Simulation summary

We ran r²SCAN+rVV10 on a Si dangling bond (backed by three O) near the interface of SiO2 on Si(001) (model 3) (3.6 Å into the amorphous SiO2 from interface 2, total charge 0, reaction: Si-H + HCl → Si-Cl + H2) (remark: one path at one site in one model; not checked against measurements) and found that its energy of the initial state relative to the neutral passivated site alone and HCl in the gas is -0.33 eV, its energy of the transition state relative to the neutral passivated site alone and HCl in the gas is 1.24 eV, its energy of the final state relative to the neutral passivated site alone and HCl in the gas is -0.85 eV and its reaction energy from separated reactants to separated products is -1.03 eV.

We ran hybrid DFT (HSE06) on a threefold-coordinated Si atom with one dangling bond and three O neighbours, near the interface between SiO₂ and Si₀.₇₅Ge₀.₂₅(110) strained to the Si lattice (4.3 Å into the amorphous SiO2 from interface 2, total charge 0, reaction: Si-H + HCl → Si-Cl + H2) (remark: one path at one site in one model; an end point may not be fully relaxed; the reactants have a lower arrangement; not checked against measurements) and found that its energy of the initial state relative to the neutral passivated site alone and HCl in the gas is 1.28 eV.